Simulation summary

harmonic transition-state theory on optB88-vdW//rev-vdW-DF2 gives the bond-breaking step CH3CH2OH* → CH3CHOH* + hydrogen adatom on ruthenium (0001) with a preadsorbed CH3 density of 5.9 nm⁻² (A = 1.02 nm²) (remark: the same calculation in rev-vdW-DF2 missed its lab check on clean surfaces' barriers) a base-10 logarithm of the forward reaction rate constant in s⁻¹ at 200 °C of 3.2, a base-10 logarithm of the forward reaction rate constant in s⁻¹ at 300 °C of 4.8, a base-10 logarithm of the forward reaction rate constant in s⁻¹ at 400 °C of 5.9, a log10 of the reverse rate constant in s⁻¹ at 300 °C, per site at unit coverages of 5.1 and a log10 of the reactive sticking coefficient at 300 °C, neglecting site blocking by the layer of -6.2. harmonic transition-state theory on RPBE//rev-vdW-DF2 predicts that the reaction C2H2* → 2 CH* on Si-terminated Mo3Si(110) precovered with 11.8 N per nm² (A = 1.35 nm²) (remark: the surface itself rearranges; the layer rearranges into a higher form than its reference, and a lower one may exist; the layer has a lower arrangement that the search missed; the layer rearranges into a lower form than its reference; may include a further rebuilding of the surface) has a base-10 logarithm of the forward reaction rate constant in s⁻¹ at 200 °C of 3.1, a base-10 logarithm of the forward reaction rate constant in s⁻¹ at 300 °C of 4.8, a base-10 logarithm of the forward reaction rate constant in s⁻¹ at 400 °C of 6.0 and a log10 of the reverse rate constant in s⁻¹ at 300 °C, per site at unit coverages of -3.1. harmonic transition-state theory on optB88-vdW//rev-vdW-DF2 gives the MoSi2(110) surface step MoO2I2(a) → MoOI2(a) + O(a) (tetragonal phase, Mo/Si-terminated) (remark: the same calculation in rev-vdW-DF2 missed its lab check on barriers; it probably has a faster way to split; no saddle, as the path falls straight to the products) a base-10 logarithm of the forward reaction rate constant in s⁻¹ at 200 °C of 10.4, a base-10 logarithm of the forward reaction rate constant in s⁻¹ at 300 °C of 10.7, a base-10 logarithm of the forward reaction rate constant in s⁻¹ at 400 °C of 10.8, a log10 of the reverse rate constant in s⁻¹ at 300 °C, per site at unit coverages of 8.1 and a log10 of the reactive sticking coefficient at 300 °C of 0.0. harmonic transition-state theory on RPBE//rev-vdW-DF2 predicts that the reaction Ir(acac)3* → Ir(acac)2* + acac* on Ir(111) precovered with 3.7 CO per nm² (1.61 nm² cell, acac: acetylacetonate) (remark: DFT didn't follow the whole path; may be too fast, as any rise to the separated fragments isn't counted; the reactant is unbound in this method, so this means little) has a base-10 logarithm of the forward reaction rate constant in s⁻¹ at 200 °C of -2.4, a base-10 logarithm of the forward reaction rate constant in s⁻¹ at 300 °C of 0.3 and a base-10 logarithm of the forward reaction rate constant in s⁻¹ at 400 °C of 2.3. harmonic transition-state theory on rev-vdW-DF2 predicts that the reaction CHCHCCH* → C2H2* + CHC* on Al-terminated NiAl(100) (remark: this method missed its lab check on barriers) has a base-10 logarithm of the forward reaction rate constant in s⁻¹ at 200 °C of -3.6, a base-10 logarithm of the forward reaction rate constant in s⁻¹ at 300 °C of -0.6, a base-10 logarithm of the forward reaction rate constant in s⁻¹ at 400 °C of 1.5 and a log10 of the reverse rate constant in s⁻¹ at 300 °C, per site at unit coverages of 0.0. harmonic transition-state theory on optB88-vdW//rev-vdW-DF2 predicts that the decomposition of *Rh(CH2CHCH2)3 to *Rh(CH2CHCH2)2 and *CH2CHCH2 on CO-modified Rh(111) (CO coverage 7.6 nm⁻²) (A = 1.57 nm²) (remark: the same calculation in rev-vdW-DF2 missed its lab check on clean surfaces' barriers; an adsorbed state may be short-lived; the path may rise further; only an estimate, as no saddle converged; may be too fast, as any rise to the separated fragments isn't counted) has a base-10 logarithm of the forward reaction rate constant in s⁻¹ at 200 °C of 9.5, a base-10 logarithm of the forward reaction rate constant in s⁻¹ at 300 °C of 10.1 and a base-10 logarithm of the forward reaction rate constant in s⁻¹ at 400 °C of 10.4. harmonic transition-state theory on rev-vdW-DF2 gives the elementary step MoF5(ads) + H(ads) → MoF4(ads) + HF(ads) on the Si-terminated (110) surface of Mo5Si3 (remark: this method missed its lab check on barriers; a much lower path may exist) a base-10 logarithm of the per-site forward rate constant in s⁻¹ at 200 °C and unit coverages of -10.4, a base-10 logarithm of the per-site forward rate constant in s⁻¹ at 300 °C and unit coverages of -6.2, a base-10 logarithm of the per-site forward rate constant in s⁻¹ at 400 °C and unit coverages of -3.3 and a log10 of the reverse rate constant in s⁻¹ at 300 °C, per site at unit coverages of 3.2. harmonic transition-state theory on rev-vdW-DF2 gives the reaction Hf(N(CH3)2)3(Cp)* → Hf(N(CH3)2)2(Cp)* + N(CH3)2* on Hf/N-terminated HfN(100) (remark: this method missed its lab check on barriers; only an estimate, as no saddle converged) a base-10 logarithm of the forward reaction rate constant in s⁻¹ at 200 °C of 12.0, a base-10 logarithm of the forward reaction rate constant in s⁻¹ at 300 °C of 12.0, a base-10 logarithm of the forward reaction rate constant in s⁻¹ at 400 °C of 12.0, a log10 of the reverse rate constant in s⁻¹ at 300 °C, per site at unit coverages of 0.9 and a log10 of the reactive sticking coefficient at 300 °C of 0.0.